atomic O adsorbed on Rh(211) precovered with 15.0 O per nm², 1.07 nm² cell | RPBE//rev-vdW-DF2 (remark: the same calculation in rev-vdW-DF2 missed its lab check on clean surfaces; the search may have missed a lower arrangement of the layer) | formation energy (against H2O(g) and H2(g)) 2.40 eV | change in adsorption energy from the clean surface (positive if weaker) 2.03 eV
cyclo[C(CH₃)CH₂CH₂CHCH] surface species on ruthenium (0001) | RPBE//rev-vdW-DF2 (remark: the same calculation in rev-vdW-DF2 missed its lab check) | formation energy (against CH4(g) and H2(g)) 6.36 eV
tmm adsorbed on Mo(111), tmm: trimethylenemethane | RPBE//rev-vdW-DF2 (remark: the same calculation in rev-vdW-DF2 missed its lab check) | formation energy (against CH4(g) and H2(g)) 3.68 eV
nitrogen-on-oxygen substitutional defect in InGaZnO₄ (amorphous, 270 K/ps cooling), O site, original bond lengths Ga–O 1.83 Å, Zn–O 2.02 Å, In–O 2.14 and 2.21 Å, E_F at the CBM, referenced to ½N₂ and ½O₂ | HISS (remark: a learned potential made the glass; not checked against measurements, and a related check on crystals missed; a single hole may be bound too weakly; one site in one model) | formation energy (charge 0) 5.26 eV